Calculated properties

Crystal, Symmetry, System, Functional, Remark, Result, measured
Sr2MnP3O11, "P21/c, No. 14", -, r2SCAN+U, -, cell volume per atom 13 Å³/atom, -
MgCaLiSiN3, "C2/m, No. 12", -, AFQMC on cohesion (against r2SCAN), -, auxiliary-field quantum Monte Carlo correction to the cohesive energy -0.03 eV atom⁻¹, -
KSnS3, P-1, (1-20) surface, r2SCAN+rVV10, perhaps lowered by a distortion, surface formation energy 0.3 J/m^2, -
Ga5Mn2Sc, "I4/mmm, No. 139", -, r²SCAN, -, ΔE_f -0.4 eV atom⁻¹, -
MgSrBaTeO6, "P4/nmm, No. 129", -, diffusion Monte Carlo on cohesion (with LDA's fixed nodes), -, E_coh (DMC) 4.79 eV atom⁻¹, -
perovskite VDyO3, -, -, PBEsol+DMFT at 600 K, 4f levels left out, share of the density of states projected onto magnetic ions at the poorer gap edge in dynamical mean-field theory (0 if there is no gap or a wide band sets it) 85 %, -
K4SeI2, "Cmce, No. 64", -, r2SCAN+rVV10, -, ΔE_f -1.4 eV atom⁻¹, -
tetragonal double perovskite TaYBa2O6, -, (1 0 0) face, r²SCAN, -, surface formation energy 1.2 J/m^2, -
Cr7P6O24, "P-1, No. 2", -, HSE06, -, theoretical lowest direct bandgap 2.26 eV; mass density 3.83 g/cm³; energy relative to competing phases 6 meV per atom, -
Mo2MgO4, "Fd-3m, No. 227", "u: 3.8, double counting: following, bands: pbesol, kelvin: 600", "PBEsol+DMFT at 600 K with U = 3.8 eV, paramagnetic", -, DMFT gap in the paramagnetic phase 0.0 eV; maximum single-axis long-lived local moment of the paramagnetic phase from DMFT 1.45 Bohr magnetons; max. local √⟨m_z²⟩ (DMFT) 2.17 Bohr magnetons, -
high-temperature clinoenstatite (MgSiO3), "C2/c, No. 15", -, r2SCAN+rVV10, -, mass density 3.13 g/cm³; energy relative to competing phases 11 meV per atom; cohesive energy of the solid 6.14 eV atom⁻¹, MgSiO3 (phase not stated): density 3.192 g/cm³ (298 K)
Fe5CrP6O24, "R3, No. 146", -, r2SCAN+U, -, maximum on-site magnetic moment 4.11 Bohr magnetons; spontaneous magnetization 0.05 T; energetic preference for ferromagnetism over the lowest-lying alternative ordering -25 meV per magnetic atom, -
Y4Zr3O12, P-1, -, r²SCAN, -, electronic part of the relative permittivity at the r²SCAN level 4.21, -
β-Ga2O3, C2/m, -, HSE06, -, ΔE_f -2.0 eV atom⁻¹, formation enthalpy -1089 kJ/mol (298.15 K)
Al3Fe3Mn2, "Cm, No. 8", -, r²SCAN, -, mass density 5.71 g/cm³; energy relative to competing phases 59 meV per atom; cohesive energy of the solid 4.10 eV atom⁻¹; electronic density of states at the Fermi level N(E_F) 0.49 per eV per atom, -
CoHf5, "Cmcm, No. 63", "(0 1 0) face, NM calculation", r²SCAN, -, vacuum work function 3.6 eV, -
Bi6TaO12, R-3, -, r²SCAN, -, mass density 9.27 g/cm³; energy relative to competing phases 48 meV per atom; cohesive energy of the solid 4.51 eV atom⁻¹; electronic density of states at the Fermi level N(E_F) 0.49 per eV per atom, -
Mn3Co2O8, "Pmn21, No. 31", (0 1 0) face, r²SCAN, -, surface formation energy 1.1 J/m^2, -
Ni4Ta2O9, P-3c1, -, r²SCAN, -, net spin moment 0.0 μB per atom, -
BaPo, "Fm-3m, No. 225", -, r²SCAN, -, mass density 6.16 g/cm³; energy relative to competing phases -281 meV per atom; cohesive energy of the solid 3.99 eV atom⁻¹, density 6.3 g/cm³ (halite type)
NiZr2P, "P21/m, No. 11", "(0 1 2) face, NM calculation", r²SCAN, -, vacuum work function 3.7 eV, -
Nd2Fe15Co2, R-3m, (10-11) surface, r²SCAN, -, surface formation energy 1.8 J/m^2, -
AuFe3, "P4/mmm, No. 123", -, r²SCAN, -, ΔE_f 0.1 eV atom⁻¹, -
Pd4Ti5P4, "I4/m, No. 87", (3 2 1) face, r²SCAN, -, surface formation energy 1.6 J/m^2, -